First-principles data

Compound; Case; Theory; Remark; ΔG‡(25 °C, largest rise from reactants or any earlier minimum) [kJ/mol]
Hf(OH)3-NHHf(OH)3 + H3PO4 reaction in water (Hf–N cleavage, cluster model of an oxidized Hf nitride surface); explicit solvation by 3 extra H2O, etchant conc. 1 M, alternate mechanism to the lowest found, via initial addition of the new ligand to the metal; LC-ωPBE-D3(BJ)/SMD//B3LYP-D4; "this method missed its lab check; rough, as a constrained structure stands in for a saddle; the metal has fewer neighbors than in many solids, so may react far more easily than its film; the metal may hold too few waters; ωB97M-V's barriers on metals are below measured ones; forms with a further bridge, which can be much lower, were left out"; 70.6